Calculated properties

r2SCAN+D4 predicts that In$_3$Al$_2$AsSb$_4$ (R3m) ((0001) biaxial strain, ε = -1.5%) has a V/N of 30.5 Å3/atom.

HISS gives V2S3 (R-3c) (at 4 GPa) a V/N of 14.5 Å3/atom.

DFT-HSE06 gives Sr2Ir2GaSi (P4mm) a V/N of 23.3 Å3/atom.

HISS predicts that SnGeO$_4$ (P2$_1$/c) has a V/N of 9.5 Å3/atom.

DFT-r2SCAN gives Cu4S3O (I-42m) (at 7.5 GPa) a V/N of 14.6 Å3/atom.

DFT-r2SCAN gives YCuSe2 (Pnma) a V/N of 23.5 Å3/atom.

DFT-HSE06 gives Pd$_5$SnP (P4/mmm) a V/N of 15.5 Å3/atom.

PET-OMat-S (machine-learned potential) predicts that chalcopyrite CuGaTe$_2$ (I$\bar{4}$2d) (under uniaxial strain of +1% in the [100] direction) has a V/N of 28.3 Å3/atom.